## Cs4 In4 Po3 Te1 [Cm]
PET-MAD-S 1.6 (machine-learned potential) results
lowest optical phonon frequency at Γ (imaginary shown as negative): 28.27 cm-1

## Bi2 C1 F2 [P-3m1]
DFT (PBEsol) results
lowest optical phonon frequency at Γ (imaginary shown as negative): -62.11 cm-1

## La2CrCu3P4 [P-4m2]
MACE-MPA-0 (machine-learned potential) results
lowest optical phonon frequency at Γ (imaginary shown as negative): 68.27 cm-1

## Mg3 Ni1 [Pm-3m]
DFT (PBEsol) results
lowest optical phonon frequency at Γ (imaginary shown as negative): 125.9 cm-1

## Cu5 P1 Pd1 [P4/mmm]
PET-OMat-S (machine-learned potential) results
lowest optical phonon frequency at Γ (imaginary shown as negative): 102.4 cm-1

## B2 Pt2 Y1 [Fddd]
DFT (PBEsol) results
lowest optical phonon frequency at Γ (imaginary shown as negative): 31.67 cm-1

## Al1 Se1, freestanding sheet
DFT (PBEsol) results
lowest optical phonon frequency at Γ (imaginary shown as negative): 57.34 cm-1

## Y4Hf3Si3O18 [Cm]
MACE-MPA-0 (machine-learned potential) results
lowest optical phonon frequency at Γ (imaginary shown as negative): -167.1 cm-1

## Al2 Fe1 Ni1 [P4/mmm]
HSE06 hybrid DFT results
lowest optical phonon frequency at Γ (imaginary shown as negative): 198.5 cm-1

## Co13 Rh3 [Cmm2]
SevenNet-0 (machine-learned potential) results
lowest optical phonon frequency at Γ (imaginary shown as negative): 64.26 cm-1

## Hf6 Pb2 Rh1 [P-62m]
SevenNet-0 (machine-learned potential) results
lowest optical phonon frequency at Γ (imaginary shown as negative): 38.42 cm-1

## YLuCu2Te4 [P2/m]
MACE-MPA-0+D3(BJ) (machine-learned potential) results
lowest optical phonon frequency at Γ (imaginary shown as negative): 50.66 cm-1

## Co1 Cr6 Ni1 [P-6m2]
MEAM (force field) results
lowest optical phonon frequency at Γ (imaginary shown as negative): 35.30 cm-1

## Ag6 Ni1 [I4/mmm]
EAM (force field) results
lowest optical phonon frequency at Γ (imaginary shown as negative): 49.07 cm-1

## Ni6 Sc1 Zn1 [P-6m2]
SevenNet-l3i5 (machine-learned potential) results
lowest optical phonon frequency at Γ (imaginary shown as negative): 100.5 cm-1

## In8AlGaP6As4 [C2]
PET-OMAD-S (machine-learned potential) results
lowest optical phonon frequency at Γ (imaginary shown as negative): 45.34 cm-1

## Pb4 Pd1 Pt1 [P4/mmm]
PET-OMat-S (machine-learned potential) results
lowest optical phonon frequency at Γ (imaginary shown as negative): 33.83 cm-1

## Ca2 Ni1 Si3 [P-62m]
PET-OMat-S (machine-learned potential) results
lowest optical phonon frequency at Γ (imaginary shown as negative): 71.12 cm-1

## Al1 Fe6 Ir1 [R-3m]
PET-OMat-S (machine-learned potential) results
lowest optical phonon frequency at Γ (imaginary shown as negative): 115.7 cm-1

## Cd1 Pb5 S3 Se3 [P4/mmm]
r2SCAN meta-GGA results
lowest optical phonon frequency at Γ (imaginary shown as negative): -36.89 cm-1

## Hf5Au3 [P4/mmm]
HSE06 hybrid DFT results
lowest optical phonon frequency at Γ (imaginary shown as negative): 41.73 cm-1

## ReMoP2 [P63/mmc]
PET-OMat-S (machine-learned potential) results
lowest optical phonon frequency at Γ (imaginary shown as negative): 81.87 cm-1

## Cu4 Mo1 Ti3 [R-3m]
EAM (force field) results
lowest optical phonon frequency at Γ (imaginary shown as negative): 106.7 cm-1

## Ga3 Mg1 Sr2 [Cm]
MACE-MPA-0 (machine-learned potential) results
lowest optical phonon frequency at Γ (imaginary shown as negative): 71.14 cm-1

## Ba1 Ni1 Sn2 [Cmcm]
HSE06 hybrid DFT results
lowest optical phonon frequency at Γ (imaginary shown as negative): 55.98 cm-1

## Hf3 Mo1 N8 Sc3 [R-3m]
MACE-MPA-0 (machine-learned potential) results
lowest optical phonon frequency at Γ (imaginary shown as negative): 82.75 cm-1

## Co7 Mo1 [P-6m2]
DFT (PBEsol) results
lowest optical phonon frequency at Γ (imaginary shown as negative): 135.2 cm-1

## ordered Sn1.5SiGe0.5N4 [Cm], at 10 GPa
DFT (PBEsol) results
lowest optical phonon frequency at Γ (imaginary shown as negative): 102.8 cm-1
average high-frequency dielectric constant: 6.708
direction-averaged n(0): 2.590

## CsSrH3 [Pm-3m]
DFT (PBEsol) results
lowest optical phonon frequency at Γ (imaginary shown as negative): 64.63 cm-1

## Be1 S3 Se1 Zn3 [Cm]
r2SCAN meta-GGA results
lowest optical phonon frequency at Γ (imaginary shown as negative): 67.37 cm-1

## Co1 Ge2 Ta1 [P4/nmm]
SevenNet-0 (machine-learned potential) results
lowest optical phonon frequency at Γ (imaginary shown as negative): 83.61 cm-1

## Ir1 Mn2 O4 [P2/m]
DFT (PBEsol) results
lowest optical phonon frequency at Γ (imaginary shown as negative): 55.41 cm-1